[r2SCAN meta-GGA] YNi2Al5 [I4/mmm]: Y-site Vzz = 1.48 ×10²¹ V/m², ηQ(Y) = 0.00, Ni-site Vzz = -1.96 ×10²¹ V/m², ηQ(Ni) = 0.00, Ni quadrupolar coupling constant CQ (absolute value) = 7.66 MHz, highest-frequency Ni NQR line = 3.83 MHz
[r2SCAN meta-GGA] tetragonal V4CoRh4 [I4/mmm, tetragonal]: V-site Vzz = -0.70 ×10²¹ V/m², ηQ(V) = 0.08, V quadrupolar coupling constant CQ (absolute value) = 0.877 MHz, highest-frequency V NQR line = 0.188 MHz, Co-site Vzz = -3.65 ×10²¹ V/m², ηQ(Co) = 0.00
[r2SCAN meta-GGA] Y2Rh3ZnGa4 [P-4m2]: Y-site Vzz = 5.79 ×10²¹ V/m², ηQ(Y) = 0.01, Zn-site Vzz = 2.27 ×10²¹ V/m², ηQ(Zn) = 0.00, Zn quadrupolar coupling constant CQ (absolute value) = 6.70 MHz, highest-frequency Zn NQR line = 2.01 MHz
[r2SCAN+rVV10] Cu2GeSiTe4 [Fmm2]: Cu-site Vzz = -1.76 ×10²¹ V/m², ηQ(Cu) = 1, Cu quadrupolar coupling constant CQ (absolute value) = 9.34 MHz, highest-frequency Cu NQR line = 5.39 MHz, Ge-site Vzz = 1.53 ×10²¹ V/m², ηQ(Ge) = 0.46
[r2SCAN+U] Li3V(HPO4)(PO4)(OH) [C2/m]: V-site Vzz = 7.76 ×10²¹ V/m², ηQ(V) = 0.52, V quadrupolar coupling constant CQ (absolute value) = 9.75 MHz, highest-frequency V NQR line = 2.03 MHz
[r2SCAN+rVV10] tetragonal Rb2K2OCl2 [I4/mmm, tetragonal]: Cl-site Vzz = -0.97 ×10²¹ V/m², ηQ(Cl) = 0.00, Cl quadrupolar coupling constant CQ (absolute value) = 1.92 MHz, highest-frequency Cl NQR line = 0.960 MHz
[r2SCAN+U] Ba3ScU2O9 [Cm]: Sc-site Vzz = -0.89 ×10²¹ V/m², ηQ(Sc) = 0.15, Sc quadrupolar coupling constant CQ (absolute value) = 4.73 MHz, highest-frequency Sc NQR line = 1.01 MHz
[r2SCAN meta-GGA] tetragonal ScHf4Rh5 [P4/mmm, tetragonal]: Sc-site Vzz = -0.51 ×10²¹ V/m², ηQ(Sc) = 0.00, Sc quadrupolar coupling constant CQ (absolute value) = 2.73 MHz, highest-frequency Sc NQR line = 0.584 MHz
[r2SCAN meta-GGA] tetragonal Ti4Nb4Mo [I4/mmm, tetragonal]: Ti-site Vzz = -0.50 ×10²¹ V/m², ηQ(Ti) = 0.14, Ti quadrupolar coupling constant CQ (absolute value) = 3.01 MHz, highest-frequency Ti NQR line = 0.643 MHz, Nb-site Vzz = 3.48 ×10²¹ V/m², ηQ(Nb) = 0.12
[r2SCAN+rVV10] Sr3CaTe4 [Cmmm]: Ca-site Vzz = 0.093 ×10²¹ V/m², ηQ(Ca) = 0.45, Ca quadrupolar coupling constant CQ (absolute value) = 0.091 MHz, highest-frequency Ca NQR line = 0.019 MHz
[r2SCAN+rVV10] tetragonal Cs3Sn2I2Cl5 [I4/mmm, tetragonal]: Sn-site Vzz = -3.49 ×10²¹ V/m², ηQ(Sn) = 0.00, I-site Vzz = 17.3 ×10²¹ V/m², ηQ(I) = 0.00, I quadrupolar coupling constant CQ (absolute value) = 288 MHz, highest-frequency I NQR line = 86.5 MHz
[r2SCAN meta-GGA] Zr4Nb2C3Sb3 [C2/c]: Nb-site Vzz = 3.64 ×10²¹ V/m², ηQ(Nb) = 0.36, Nb quadrupolar coupling constant CQ (absolute value) = 28.2 MHz, highest-frequency Nb NQR line = 4.65 MHz
[r2SCAN meta-GGA] tetragonal Zr4NbN4 [I4/m, tetragonal]: Zr-site Vzz = 1.92 ×10²¹ V/m², ηQ(Zr) = 0.96, Zr quadrupolar coupling constant CQ (absolute value) = 8.17 MHz, highest-frequency Zr NQR line = 2.18 MHz, Nb-site Vzz = -0.65 ×10²¹ V/m², ηQ(Nb) = 0.00
[r2SCAN meta-GGA] hexagonal YPdSn [P-62m, hexagonal]: Y-site Vzz = -2.14 ×10²¹ V/m², ηQ(Y) = 0.91, Sn-site Vzz = 9.48 ×10²¹ V/m², ηQ(Sn) = 0.51
[r2SCAN meta-GGA] HfNbSi2 [Pmc21]: Hf-site Vzz = -4.86 ×10²¹ V/m², ηQ(Hf) = 0.90, Hf quadrupolar coupling constant CQ (absolute value) = 396 MHz, highest-frequency Hf NQR line = 77.5 MHz, Nb-site Vzz = -3.72 ×10²¹ V/m², ηQ(Nb) = 0.62
[r2SCAN+U+rVV10] triclinic C8H13BaCoNO10 [P-1, triclinic]: Ba-site Vzz = 6.81 ×10²¹ V/m², ηQ(Ba) = 0.37, Ba quadrupolar coupling constant CQ (absolute value) = 38.9 MHz, highest-frequency Ba NQR line = 19.9 MHz, Co-site Vzz = -7.60 ×10²¹ V/m², ηQ(Co) = 0.13
[r2SCAN meta-GGA] hexagonal Ti2CdC [P6_3/mmc, hexagonal]: Ti-site Vzz = 3.22 ×10²¹ V/m², ηQ(Ti) = 0.00, Ti quadrupolar coupling constant CQ (absolute value) = 19.2 MHz, highest-frequency Ti NQR line = 4.12 MHz, Cd-site Vzz = -18.9 ×10²¹ V/m², ηQ(Cd) = 0.00
[r2SCAN meta-GGA] ScNbNi14 [P4/mmm]: Sc-site Vzz = -0.10 ×10²¹ V/m², ηQ(Sc) = 0.00, Sc quadrupolar coupling constant CQ (absolute value) = 0.551 MHz, highest-frequency Sc NQR line = 0.118 MHz, Nb-site Vzz = -0.99 ×10²¹ V/m², ηQ(Nb) = 0.00
[r2SCAN meta-GGA] orthorhombic Ti3AgC [Cmcm, orthorhombic]: Ag-site Vzz = 5.85 ×10²¹ V/m², ηQ(Ag) = 0.07, C-site Vzz = 0.33 ×10²¹ V/m², ηQ(C) = 0.30
[r2SCAN meta-GGA] tetragonal BaPd4Bi2 [I4/mcm, tetragonal]: Ba-site Vzz = 18.3 ×10²¹ V/m², ηQ(Ba) = 0.00, Ba quadrupolar coupling constant CQ (absolute value) = 104 MHz, highest-frequency Ba NQR line = 52.2 MHz, Pd-site Vzz = 3.30 ×10²¹ V/m², ηQ(Pd) = 0.55
[r2SCAN meta-GGA] tetragonal LaNiRhSnSb [P4/nmm, tetragonal]: La-site Vzz = -1.18 ×10²¹ V/m², ηQ(La) = 0.00, La quadrupolar coupling constant CQ (absolute value) = 5.86 MHz, highest-frequency La NQR line = 1.26 MHz, Ni-site Vzz = -0.96 ×10²¹ V/m², ηQ(Ni) = 0.00
[r2SCAN meta-GGA] orthorhombic PuReB4 [Pbam, orthorhombic]: Re-site Vzz = -4.88 ×10²¹ V/m², ηQ(Re) = 0.21, Re quadrupolar coupling constant CQ (absolute value) = 229 MHz, highest-frequency Re NQR line = 68.1 MHz
[r2SCAN meta-GGA] LiCuO [I4/mmm]: Li-site Vzz = -0.25 ×10²¹ V/m², ηQ(Li) = 0.63, Li quadrupolar coupling constant CQ (absolute value) = 0.241 MHz, highest-frequency Li NQR line = 0.128 MHz, Cu-site Vzz = -8.03 ×10²¹ V/m², ηQ(Cu) = 0.09
[r2SCAN meta-GGA] orthorhombic CsFeScS3 [Cmcm, orthorhombic]: Sc-site Vzz = 1.39 ×10²¹ V/m², ηQ(Sc) = 0.64, Sc quadrupolar coupling constant CQ (absolute value) = 7.38 MHz, highest-frequency Sc NQR line = 1.51 MHz
[r2SCAN meta-GGA] orthorhombic SrYCuSe3 [Pnma, orthorhombic]: Sr-site Vzz = -1.69 ×10²¹ V/m², ηQ(Sr) = 0.84, Sr quadrupolar coupling constant CQ (absolute value) = 12.5 MHz, highest-frequency Sr NQR line = 1.96 MHz, Y-site Vzz = -0.89 ×10²¹ V/m², ηQ(Y) = 0.85
[r2SCAN meta-GGA] orthorhombic La3Mg4Cu4 [Immm, orthorhombic]: Mg-site Vzz = -0.77 ×10²¹ V/m², ηQ(Mg) = 0.99, Mg quadrupolar coupling constant CQ (absolute value) = 3.71 MHz, highest-frequency Mg NQR line = 0.984 MHz
[r2SCAN+rVV10] Ba5Bi2AsO [Cmc21]: As-site Vzz = -2.42 ×10²¹ V/m², ηQ(As) = 0.75, As quadrupolar coupling constant CQ (absolute value) = 18.2 MHz, highest-frequency As NQR line = 9.91 MHz, O-site Vzz = -1.27 ×10²¹ V/m², ηQ(O) = 0.14
[r2SCAN+rVV10] Ba7InSb2O2 [I4/mmm]: In-site Vzz = -11.6 ×10²¹ V/m², ηQ(In) = 0.63, In quadrupolar coupling constant CQ (absolute value) = 217 MHz, highest-frequency In NQR line = 35.0 MHz, Sb-site Vzz = -6.00 ×10²¹ V/m², ηQ(Sb) = 0.15
[r2SCAN+U] triclinic SrMgCr(PO4)2 [P-1, triclinic]: Sr-site Vzz = -6.59 ×10²¹ V/m², ηQ(Sr) = 0.99, Sr quadrupolar coupling constant CQ (absolute value) = 48.6 MHz, highest-frequency Sr NQR line = 7.42 MHz, Mg-site Vzz = -1.75 ×10²¹ V/m², ηQ(Mg) = 0.33
[r2SCAN meta-GGA] orthorhombic Zn2SiO5 [Imm2, orthorhombic]: Zn-site Vzz = -2.25 ×10²¹ V/m², ηQ(Zn) = 0.60, Zn quadrupolar coupling constant CQ (absolute value) = 6.64 MHz, highest-frequency Zn NQR line = 1.88 MHz, Si-site Vzz = 1.42 ×10²¹ V/m², ηQ(Si) = 0.26
[r2SCAN+rVV10] Fr3MgH5 [I4/mcm]: Mg-site Vzz = -0.29 ×10²¹ V/m², ηQ(Mg) = 0.00, Mg quadrupolar coupling constant CQ (absolute value) = 1.42 MHz, highest-frequency Mg NQR line = 0.425 MHz
[r2SCAN+rVV10] triclinic AgCN4H4 [P-1, triclinic]: Ag-site Vzz = -14.8 ×10²¹ V/m², ηQ(Ag) = 0.59, C-site Vzz = 2.50 ×10²¹ V/m², ηQ(C) = 0.37